Computed values

crystal	symmetry	method	volume [Å³ per atom]
WMo	R-3m	EAM (force field)	16